Computed values

| Compound | Case | Functional | Remark | Result |
|---|---|---|---|---|
| amorphous In-Zn-O with In:Zn = 1:3 | O atom (bonded to 1 In and 3 Zn; 3.82 Å from the defect) at an O vacancy holding two H (charge +2; as one H on metal and a hydroxyl; the missing O was bonded to 3 In and 1 Zn; nearest metals Zn at 2.1 Å, In at 2.1 Å, In at 2.2 Å, In at 2.7 Å and Zn at 2.8 Å) | r2SCAN | such values missed their lab check; a learned potential made the glass | C_Q (e²qQ/h) of ¹⁷O 2.13 MHz; electric-field-gradient (EFG) asymmetry η 0.60 |
| a-InGaZnO (In:Ga:Zn = 10:1:1) | O atom (bonded to 4 In; 1.83 Å from the defect) at interstitial H (charge +1; as a hydroxyl; nearest metals In at 2.6 Å, In at 2.6 Å, In at 3.0 Å, In at 3.1 Å and In at 3.2 Å) | r2SCAN | such values missed their lab check; a learned potential made the glass; includes a lasting rearrangement of the glass | C_Q (e²qQ/h) of ¹⁷O 1.94 MHz; electric-field-gradient (EFG) asymmetry η 0.57 |
| amorphous In-Ga-Zn oxide (In:Ga:Zn = 2:1:3) | O atom (bonded to 1 In, 2 Ga and 1 Zn; 2.77 Å from the defect) at an O vacancy holding one H (charge +1; as H on metal; the missing O was bonded to 2 In and 1 Zn; nearest metals Zn at 1.8 Å, In at 2.0 Å, In at 2.3 Å, In at 3.3 Å and Zn at 3.5 Å) | LAK on r2SCAN geometries | such values missed their lab check; a learned potential made the glass | C_Q (e²qQ/h) of ¹⁷O 4.04 MHz |
| a-InGaZnO (In:Ga:Zn = 3:1:2) | O atom (neighbours Zn at 1.93 Å (which has 3 O), In at 2.03 Å (5 O), In at 2.06 Å (5 O); 2.8 Å from the defect) at interstitial H (charge -1; as H on metal; nearest metals Zn at 1.6 Å, Zn at 1.7 Å, Ga at 3.1 Å, In at 3.3 Å and In at 3.3 Å) | HSE06 on r2SCAN geometries | such values missed their lab check; a learned potential made the glass; usually not the lowest form at this charge | C_Q (e²qQ/h) of ¹⁷O 5.00 MHz; electric-field-gradient (EFG) asymmetry η 0.61 |
| amorphous In-Ga oxide (In:Ga = 1:1) | O atom (bonded to 2 In and 1 Ga; 3.77 Å from the defect) at an O vacancy (charge +2; the missing O was bonded to 3 In and 1 Ga; nearest metals In at 2.2 Å, Ga at 2.3 Å, In at 2.5 Å, In at 2.6 Å and Ga at 3.8 Å) | r2SCAN | such values missed their lab check; a learned potential made the glass | C_Q (e²qQ/h) of ¹⁷O -3.04 MHz; electric-field-gradient (EFG) asymmetry η 0.15 |
| amorphous In-Ga-Zn oxide (In:Ga:Zn = 5:1:3) | O atom (bonded to 1 In, 1 Ga and 2 Zn; 3.58 Å from the defect) at an O vacancy (charge 0; the missing O was bonded to 1 Ga and 2 Zn; nearest metals Ga at 1.6 Å, Zn at 1.7 Å, Zn at 1.8 Å, In at 3.0 Å and Ga at 3.4 Å) | r2SCAN | such values missed their lab check; a learned potential made the glass | C_Q (e²qQ/h) of ¹⁷O -4.25 MHz; electric-field-gradient (EFG) asymmetry η 0.68 |
| a-InGaZnO (In:Ga:Zn = 4:2:3) | O atom (bonded to 2 In and 2 Zn; 3.82 Å from the defect) at interstitial H (charge +1; as a hydroxyl; nearest metals Zn at 2.3 Å, Zn at 2.4 Å, In at 2.7 Å, In at 2.8 Å and Ga at 2.9 Å) | HSE06 on r2SCAN geometries | such values missed their lab check; a learned potential made the glass; the structure isn't a minimum in HSE06; includes a lasting rearrangement of the glass | C_Q (e²qQ/h) of ¹⁷O 1.58 MHz |
| low-density amorphous InGaZnO₄ (5.53 g/cm³) | O atom (bonded to 1 In, 1 Ga and 2 Zn; 3.74 Å from the defect) at interstitial H (charge -1; as H on metal; nearest metals Zn at 1.7 Å, Ga at 1.8 Å, Zn at 2.2 Å, Ga at 2.9 Å and Ga at 3.1 Å) | r2SCAN | such values missed their lab check; a learned potential made the glass; usually not the lowest form at this charge | C_Q (e²qQ/h) of ¹⁷O 2.32 MHz; electric-field-gradient (EFG) asymmetry η 0.47 |
| amorphous In-Ga-O with In:Ga = 3:1 | O atom (of a hydroxyl; neighbours In at 2.22 Å (which has 6 O), In at 2.26 Å (6 O), In at 2.60 Å (7 O); H at 0.975 Å; 0.97 Å from the defect) at interstitial H (charge +1; as a hydroxyl; nearest metals In at 2.6 Å, In at 2.7 Å, In at 2.8 Å, Ga at 2.9 Å and In at 3.5 Å) | HSE06 on r2SCAN geometries | such values missed their lab check; a learned potential made the glass | C_Q (e²qQ/h) of ¹⁷O -5.65 MHz; electric-field-gradient (EFG) asymmetry η 0.05 |
| amorphous In-Zn oxide (In:Zn = 5:1) | O atom (bonded to 3 In at 2.06 to 2.24 Å), defect-free, quenched sample 1 | LAK on r2SCAN geometries | such values missed their lab check; a learned potential made the glass | C_Q (e²qQ/h) of ¹⁷O 5.00 MHz |
| amorphous In-Zn-O with In:Zn = 1:2 | O atom (bonded to 4 Zn; 2.81 Å from the defect) at interstitial H (charge -1; as H on metal; nearest metals Zn at 1.6 Å, Zn at 1.8 Å, Zn at 2.3 Å, Zn at 3.1 Å and In at 3.3 Å) | HSE06 on r2SCAN geometries | such values missed their lab check; a learned potential made the glass; usually not the lowest form at this charge; includes a lasting rearrangement of the glass | C_Q (e²qQ/h) of ¹⁷O 1.90 MHz |
| amorphous In-Ga oxide (In:Ga = 1:5) | O atom (bonded to 1 In and 2 Ga at 1.84 to 2.15 Å), defect-free, quenched sample 2 | r2SCAN | such values missed their lab check; a learned potential made the glass | C_Q (e²qQ/h) of ¹⁷O 4.59 MHz; electric-field-gradient (EFG) asymmetry η 0.68 |